With HSE06, we obtain for MnFe2Al3 [No. 65] a magnetization M of 1.45 Bohr magnetons per atom. With LDA, we obtain for LiGeAs [R-3m] (remark: doubtful: it includes the strain energy of another functional's geometry) an enthalpy of formation of -0.28 eV/atom. With HISS+SOC, we obtain for ZnSiPSb [No. 9] a calculated electronic band gap of 1.63 eV. With PET-OMat-S (machine-learned potential), we obtain for LuAg2GaS4 [No. 82] a V/N of 24.1 Å³ per atom.